DFT results

Compound, Symmetry, System, Method, Result
HfCu2Rb2S4, C222, "+3% strain along the [001] axis, no transverse cell relaxation", DFT-HSE06, mean distance to the nearest neighbour 2.649 Å; shortest distance from Hf to its first shell of neighbours 2.382 Å; longest distance from Hf to its first shell of neighbours 2.382 Å
ordered TlI0.5Cl0.5, Amm2, +1% biaxial (001) strain at constant perpendicular cell length, rVV10, mean distance to the nearest neighbour 3.162 Å; shortest distance from Tl to its first shell of neighbours 2.995 Å; longest distance from Tl to its first shell of neighbours 3.856 Å
HfMgN2, R-3m, lattice parameters set to MgTiN2 values, DFT-r2SCAN, mean distance to the nearest neighbour 2.132 Å; mean distance from the Hf site to its 6 nearest neighbours 2.125 Å
TaVSi, P4/nmm, lattice parameters set to HfTaSi values, DFT-r2SCAN, mean distance to the nearest neighbour 2.674 Å; mean distance from the V site to its 5 nearest neighbours 2.728 Å
Mg2KCsAs2, P4mm, lattice parameters set to CsKMg2P2 values, DFT-r2SCAN, mean distance to the nearest neighbour 2.947 Å; mean distance from the As site to its 4 nearest neighbours 2.682 Å
SiGe, Fmmm, "-1.5% biaxial strain in the (001) plane, other dimensions held", DFT-r2SCAN, mean distance to the nearest neighbour 2.362 Å; shortest distance from Si to its first shell of neighbours 2.324 Å; longest distance from Si to its first shell of neighbours 2.406 Å
Ti3SiN2, P63/mmc, lattice parameters set to Ti3GeN2 values, DFT-r2SCAN, mean distance to the nearest neighbour 2.204 Å; mean distance from the Si site to its 12 nearest neighbours 2.835 Å
AuLi2NaI4, I-42m, lattice parameters set to NaLi2AgI4 values, DFT-r2SCAN, mean distance to the nearest neighbour 2.835 Å; mean distance from the Au site to its 4 nearest neighbours 2.825 Å
CdAgNaGeSe4, I-4, "+1% strain along the [100] axis, no transverse cell relaxation", DFT-HSE06, mean distance to the nearest neighbour 2.514 Å; shortest distance from Cd to its first shell of neighbours 2.671 Å; longest distance from Cd to its first shell of neighbours 2.674 Å
ordered Cd0.5Zn0.5S, P-4m2, "+1.6% strain along the [001] axis, no transverse cell relaxation", DFT-r2SCAN, mean distance to the nearest neighbour 2.411 Å; shortest distance from Zn to its first shell of neighbours 2.367 Å; longest distance from Zn to its first shell of neighbours 2.367 Å
copper(III) oxide, Fdd2, lattice parameters set to Ag2O3 values, DFT-r2SCAN, mean distance to the nearest neighbour 1.866 Å; mean distance from the Cu site to its 4 nearest neighbours 1.936 Å
ordered Co2Ge0.5Si0.5, P4/mmm, lattice parameters set to Pt4GeSi values, DFT-PBEsol, mean distance to the nearest neighbour 2.439 Å; mean distance from the Co site to its 4 nearest neighbours 2.501 Å
Ru2LaSi2B, P4/mmm, lattice parameters set to LaRu2Al2B values, DFT-r2SCAN, mean distance to the nearest neighbour 2.389 Å; mean distance from the Si site to its 6 nearest neighbours 2.671 Å
Ge2Si3C3, P3m1, "[11-20], [1-100] shear strain component = +3%", DFT-r2SCAN, mean distance to the nearest neighbour 1.981 Å; shortest distance from Si to its first shell of neighbours 1.892 Å; longest distance from Si to its first shell of neighbours 2.333 Å
Cu2Al, I4/mmm, on the lattice of Au2Al, DFT-r2SCAN, mean distance to the nearest neighbour 2.773 Å; mean distance from the Cu site to its 14 nearest neighbours 2.961 Å
Al3As2Sb, Imm2, +4.5% biaxial (010) strain at constant perpendicular cell length, DFT-r2SCAN, mean distance to the nearest neighbour 2.552 Å; shortest distance from Sb to its first shell of neighbours 2.716 Å; longest distance from Sb to its first shell of neighbours 2.717 Å